Computed values

When AuBiOS (space group Cmme) is calculated with HSE06 (remark: doubtful: it includes the strain energy of another functional's geometry), the formation energy is -0.6 eV/atom.
Measurements on ZrSiO4 (phase not stated) find a formation enthalpy of -2034.7 kJ/mol (298 K). When zirconium(IV) silicate (space group R-3m, rhombohedral) is calculated with LDA, the formation energy is -2.9 eV/atom.